First-principles data

Compound & Symmetry & Functional & Result \\
\hline
ordered InP$_{0.8}$As$_{0.2}$ & R3m & PET-OMat-S (machine-learned potential) & shear modulus (Hill average) 29.80 GPa; Young's modulus (Hill average) 75.90 GPa; elastic constant C11 101.7 GPa; elastic constant C12 36.65 GPa; elastic constant C13 29.11 GPa; elastic constant C33 109.3 GPa \\
Y2LuScO6 & R3 & DFT-r2SCAN & formation energy -3.80 eV per atom \\